Task: estimate the r2SCAN+rVV10 result for orthorhombic AlAuSSe in Pmm2, orthorhombic (remark: doubtful: it includes the strain energy of another functional's geometry).
Answer: energy of formation -0.4 eV/atom

Q: What does DFT (PBEsol) give for MoSSe in P3m1 (remark: doubtful: it includes the strain energy of another functional's geometry)?
A: The energy of formation is -0.8 eV/atom.

Q: What does DFT (LDA) give for Y4PN3 in Pm-3m?
A: The energy of formation is -1.7 eV/atom.

Q: What does SevenNet-0 (machine-learned potential) give for trigonal Ag₆Au₅Sb₃ in P3m1, trigonal?
A: The energy of formation is 0.1 eV/atom.

Q: What does DFT (LDA) give for CuAlO2 in P3m1 (remark: doubtful: it includes the strain energy of another functional's geometry)?
A: The energy of formation is -1.8 eV/atom.

Task: estimate the DFT (PBEsol) result for monoclinic Ni₈PtMn₃ in C2/m, monoclinic.
Answer: energy of formation -0.1 eV/atom

Task: estimate the r2SCAN+D3(BJ) result for monoclinic PtNbSe₂Te₂ in Pm, monoclinic.
Answer: energy of formation -0.5 eV/atom

Q: What does DFT (PBE) give for orthorhombic MnHfP in Pnma, orthorhombic?
A: The energy of formation is -1.0 eV/atom.